crystal, space group, system, functional, remark, electron affinity [eV], lab value
WMoSe4, Pmma, "sheet, 1 layer", hybrid DFT (HSE06), -, 3.5, -
Sn2CGe(11-20), R3m, 4.0 Å slab, DFT (PBEsol), -, 4.0, -
MgS2, R-3m, "(11-20) surface, 7.9 Å film", DFT (PBEsol), -, 4.1, -
BeSiP2(11-20), R3m, 9.0 Å slab, r2SCAN+D3(BJ), -, 5.3, -
Ta2Nb3N5, C2, "(100) surface, 5.2 Å film", TPSS, -, 3.1, -
cubic CsO4Cl(001), F-43m, 8.1 Å slab, revTPSS, -, 1.1, -
CuCl, P42/ncm, "2D form, 4 layers thick", PBE+D3(BJ), -, 3.5, -
Si3GeSn2, P3m1, "(11-20) surface, 8.2 Å film, hydrogen-capped", DFT (PBEsol), -, 3.6, -
GeSc2SeTe3, Imm2, "(010) surface, 14.5 Å film", r2SCAN+rVV10, -, 4.2, -
PbSnO2, R3m, "(11-20) surface, 7.6 Å film", DFT (r2SCAN), -, 3.2, -
wurtzite AlSb(11-20), P63mc, 8.7 Å slab, DFT (PBEsol), -, 3.8, "AlSb (zincblende, F-43m): electron affinity = 3.65 eV"
Mg2PCl, P-6m2, "(11-20) surface, 13.4 Å film", DFT-LDA, -, 4.1, -
ordered CaCl1.5Br0.5(11-20), P-6m2, 7.1 Å slab, PBE+D3(BJ), -, 2.0, -
zinc-blende Si0.5Ge0.5(110), -, "hydrogen-terminated film, 3.9 Å thick", DFT (PBEsol), -, 2.9, -
ordered Hf0.5Ti0.5S2(010), Pc, 18.6 Å slab, DFT (PBE), -, 5.3, -
Pb3SeTe2, P-3m1, "(10-10) surface, 15.5 Å film", DFT (PBEsol), -, 4.0, -
tetragonal SrTiO3, I4/mcm, "(100) surface, 5.6 Å film", r2SCAN+D3(BJ)-ATM, -, 2.2, SrTiO3 (Pm-3m): electron affinity = 3.9 eV
rock-salt CdSe(110), -, 4.0 Å slab, DFT (PBEsol), -, 4.3, "CdSe (hexagonal, P63mc): electron affinity = 4.95 eV"
SiS2, P21/c, "sheet, 1 layer", PBEsol+D3, -, 3.3, -
GeSb2Te4, R3m, "sheet, 1 layer", hybrid DFT (HSE06), doubtful, 4.1, -
LiBC5(010), Amm2, 11.5 Å slab, PBEsol+D3, -, 4.8, -
SrH2, -, "(001)-oriented slab, roughly 14 Å in thickness, outermost H sites occupied by Cl", DFT (PBE), -, 2.3, -
skippenite (Bi2Se2Te), R-3m, "2D form, 3 layers thick", LAK, -, 4.6, -
thortveitite (Sc2Si2O7), C2/m, "(110) surface, 5.1 Å film", DFT (PBE), -, 3.3, -
ScBi2SbTe6, -, "point defect Ga_{Bi} (site 2 of 2) in a sheet, 1 in every 4 substituted", r2SCAN+rVV10, doubtful, 4.2, -
SnSi2Ge3(100), I-4m2, "hydrogen-terminated film, 6.1 Å thick", DFT (PBEsol), -, 3.5, -
MgLiBi(110), F-43m, 4.6 Å slab, BLYP, "doubtful: the cells may differ in a second way, such as a distortion that only some of them made, so their differences needn't come from the stated change", 2.4, -
GaAl2NP2(100), I-4m2, 5.5 Å slab, DFT (PBE), -, 4.7, -
AlBN2, Cm, "(010) surface, 5.3 Å film", DFT (PBE), -, 3.0, -
r-BN, -, "2D form, 4 layers thick", vdW-DF2, doubtful, 1.6, "BN (cubic, F-43m): electron affinity = -0.3 eV"
BiTeI, P63mc, "2D form, 2 layers thick", PBE+D3(BJ), doubtful, 3.8, -
Be2Cd3S4Te(100), I-4m2, 7.7 Å slab, DFT (PBEsol), -, 3.8, -